Computed values

Q: What does r2SCAN give for NaSi2N3 (space group Cmc2_1)?
A: The shear modulus G is 125 GPa and the tensile modulus is 311 GPa.

Q: What does PBEsol give for Lu3GaC (space group Pm-3m)?
A: The enthalpy of formation is -0.5 eV per atom.